{"compound": "cadmium at the Σ7 (321)[-111] symmetric tilt grain boundary in fcc aluminum", "system": "X_Al substitutional at the GB, distance to GB plane 2.1 Å, one X atom per 1.19 nm²", "method": "r2SCAN", "remark": "this method missed its lab check", "segregation energy from a substitutional site in bulk Al (negative if bound) [eV]": -0.28}